Calculated properties

ωB97M-V//r2SCAN+rVV10 predicts that the reaction Si(nBu)(OH)3 → C4H11O3Si* + H* (by O-H scission; Si(nBu)(OH)3 = butyltrihydroxysilane) on amorphous HfO2 with 6.7 OH per nm² (1.19 nm² cell) (remark: r2SCAN+rVV10 missed its lab check on barriers; one patch of a glass that a learned potential made; other bonds change too) has an E_TS − E_IS, with the adsorbed state as initial state (IS) of 0.33 eV and a TS energy relative to separated reactants of -1.63 eV.